- low-density a-InGaZnO₄ (ρ = 5.53 g/cm³), O atom (bonded to 2 In and 1 Ga; 1.94 Å from the defect) at interstitial H (charge -1; as a hydroxyl; nearest metals In at 2.6 Å, In at 2.7 Å, In at 2.9 Å, Ga at 3.1 Å and In at 3.3 Å): r²SCAN (remark: such values missed their lab check; a learned potential made the glass; metals trap two of the electrons, and in HSE06 such forms are almost never as stable as charge +1) ¹⁷O QCC (C_Q) 4.14 MHz, EFG tensor asymmetry 0.66